Simulation summary

Formula & Symmetry & Case & Method & Remark & Result \\
\hline
ordered ZnSe$_{0.25}$S$_{0.75}$ & P$\bar{4}$3m & C$_{\mathrm{i}}$ defect, chemically ordered alloy & HSE06 & a lower state may be missing; a charge may not be stable; the host's gap may be too narrow; this method missed its lab check & (+2/+3) charge transition level above the VBM 0.29 eV; (+2/+3) charge transition level below the CBM 2.75 eV; (+1/+2) charge transition level above the VBM 0.46 eV; (+1/+2) charge transition level below the CBM 2.57 eV \\
added fluorine atom in amorphous Ta$_{2}$N & - & most favorable site in a single supercell, 2.07, 2.09 and 2.51 Å from nearby Ta atoms, zero-point energy not included & r²SCAN & not checked against measurements; a site's energy may be too low, if the glass itself settled; a most stable site has a host atom moved to another place, and a lower one may have been missed; a learned potential made the glass & absorption energy per atom at the most stable site relative to F$_{2}$ gas -3.65 eV \\
amorphous phase of La$_{2}$Hf$_{2}$O$_{7}$ & - & reaction La-O + NH3 → La-NH2 + H-O of one molecule with one La-O bond, at one 2.43 Å bond chosen for a low-lying TS, where the attacked La has 5 O neighbors and the leaving O has 1 Hf and 2 La, at 118° and 129° to the bond & rev-vdW-DF2 on r2SCAN+rVV10 geometries & not checked against measurements; a learned potential made the glass; other bonds change too; the search is unsure in glasses with a metal & pre-reactive complex energy relative to the separated reactants (free molecule and empty glass) 0.12 eV \\
reaction Pt(MeCp)(CH3)3* + O* → Pt(cyclo[C(CH2)CHCHCHCH])(CH3)3* + OH* on Pt(111) & - & - & optB88-vdW//rev-vdW-DF2 & this method puts whole depositions too far uphill; an adsorbate's ring lies on the surface, and has nearly left its metal & surface reaction energy ΔE, each adsorbate in its own cell -1.25 eV \\
pristine ($\bar{1}$11) facet of m-ZrO$_{2}$ & - & surface Zr atom (bonded to 6 O, and to C of the adsorbate; 0.8 Å below the adsorbate-free surface's top heavy atom) beside intact adsorbed InMe3, surface coverage 0.75 nm⁻² & r2SCAN ΔSCF on r2SCAN+rVV10 geometries & its lab check passed, but had no case like this; less sure for a transition metal in a compound & ΔE$_{B}$(Zr 3d5/2) relative to the substrate line 0.05 eV; initial-state term of ΔE$_{B}$(Zr 3d5/2) relative to the substrate line 0.08 eV; ΔBE_final(Zr 3d5/2) vs. substrate peak -0.03 eV \\
solute Ni at a Σ = 3 (110) twist boundary in BCC Mo & - & area per solute atom of 0.84 nm² & PBEsol & only its sign in r2SCAN was checked against measurements & ΔW$_{sep}$ per solute atom (Rice-Wang), solute at the most stable site of either fracture surface, negative for embrittlement -0.37 eV \\
clean (0001) surface of cobalt & - & Co atom (bonded to 2 C, and to 4 Co of the surface) of intact adsorbed CoCp2, surface coverage 1.19 nm⁻² & RPBE ΔSCF on r2SCAN+rVV10 geometries & not checked against measurements; partly dissociated, with a bond stretched by over 18%; at best metastable, as a reacted form is lower; about the mean of a spin-split line; less sure for a transition metal in a compound & core-level Co 2p3/2 binding-energy shift (relative to Co bonded to 7 C in gaseous CoCp(CO)2, after adding the adsorbate-free surface's work function) -3.89 eV \\
W migration along the fcc Ir Σ11 (113)[1$\bar{1}$0] symmetric tilt GB & - & - & RPBE & the same calculation in r2SCAN missed its lab check & segregation energy from the Ir lattice interior, most stable bulk site as reference (negative = stable segregation) -0.05 eV \\
Ru_3 on the (101) surface of α-cristobalite SiO$_{2}$ bearing 4.9 Cl atoms per nm² & - & lowest-energy structure found, unreacted with the surface & rev-vdW-DF2 & the same calculation in r2SCAN+rVV10 missed its lab check; rests on an intact structure that is metastable against reacting with the surface & per-atom energy with the bulk metal as zero 4.26 eV; E$_{bind}$ per atom, free-atom reference (positive = stable) 2.90 eV \\
orthorhombic Sb$_{2}$Se$_{3}$ & Pnma & Br$_{\mathrm{Se}}$ defect, 4c site, 3-fold coordinated by antimony, average site–Sb distance 2.76 Å & HSE06 & - & Br–Sb nearest-neighbour bond length for charge +1 2.89 Å; magnitude of the Br displacement from its lattice site for defect charge +1 0.11 Å; Br–Sb nearest-neighbour bond length for charge -1 2.85 Å; magnitude of the Br displacement from its lattice site for defect charge -1 0.14 Å \\
Al$_{2}$O$_{3}$-covered GaN(0001) & - & Al atom (bonded to 4 O at 1.76 to 1.84 Å; 3.2 Å from the defect's centre; 4.8 Å into the amorphous Al2O3 from the interface at the Ga face (0001) of GaN) at interstitial H (charge +1; 2.6 Å into the amorphous Al2O3 from the interface at the Ga face (0001) of GaN) in a stack & HSE06 ΔSCF & atoms' shifts narrowly missed their lab check; one small model of the interface; the glass has partly ordered; the frozen core made Al's shifts 12% off in test molecules & Al 2p BE shift (reference: mean peak position inside the amorphous Al$_{2}$O$_{3}$, defect absent) 0.71 eV \\
polar orthorhombic (Pca21) HfO2 with La on 6.25% of the cation sites, compensating vacancies on 1.56% of the O sites and uncompensated vacancies on 3.12% of the O sites & - & stress-free, one quasi-random Hf30La2O61 cell & PBEsol & not checked against measurements & calculated E$_{gap}$ (counting any defect levels) 0.37 eV \\
(001)-oriented polar orthorhombic Hf$_{0.5}$Zr$_{0.5}$O$_{2}$ (space group Pca2_1) between short-circuited titanium-terminated TiN(111) electrodes & - & 8 cation planes thick, ordered alloy, rock-salt TiN strained to fit the film, abrupt single-domain model, polarization counted from cubic fluorite, with V in place of all the outermost cations and 1/2 O added for each outermost cation at its top interface, polarized toward the top interface, at the interface that the polarization points away from & r2SCAN+rVV10 & not checked against measurements & area-normalised count of contacts from film oxygen to electrode titanium 22.7 per nm²; shortest O(film)–Ti(electrode) distance 2.07 Å; mean interfacial bond length between film O and electrode Ti 2.15 Å; area-normalised count of contacts from film zirconium to electrode titanium 12.6 per nm²; shortest Zr(film)–Ti(electrode) distance 2.94 Å; mean interfacial bond length between film Zr and electrode Ti 3.44 Å \\
amorphous ternary oxide containing indium and gallium in a mole ratio of 2 to 1 & - & O atom (bonded to 3 In and 1 Ga at 1.96 to 2.41 Å), no defects, quench #7 & r²SCAN & such values missed their lab check; a learned potential made the glass & NQCC C_Q for ¹⁷O 1.97 MHz; EFG asymmetry parameter η 0.75 \\
zinc blende InP & F$\bar{4}$3m & O$_{\mathrm{P}}$–Si$_{\mathrm{In}}$ center, charge +2, Cs symmetry, local vibrational mode: the 3rd highest of 7 found about its light atoms & r²SCAN & the defect has a further local mode, which wasn't calculated & KE(defect Si)/KE(mode) 0.50; mode KE fraction on one P at 2.32 Å from defect Si (higher of 2 values) 0.15; lower of the kinetic energy distribution (KED) fractions for the 2 phosphorus atoms 2.32 Å from the defect's silicon 0.15; KE(defect O)/KE(mode) 0.13; squared amplitude of the normalized mass-weighted eigenvector on a P atom 2.40 Å from the defect Si 0.04; angle between ⟨100⟩ and the displacement of the defect Si atom 8 deg \\
Cr at the coincidence interface of Ru(0001) with N-terminated TiN(111) & - & substituting on the most compressed Ru site, one solute atom per 1.01 nm², matched at 16:13 surface cells, rotated by 13.9°, TiN strained by 0.3% and 0.3% & r²SCAN & not checked against measurements; an idealized interface, with no sites tried inside the TiN & segregation energy relative to a substitutional site in bulk Ru (negative = favorable segregation) -1.03 eV \\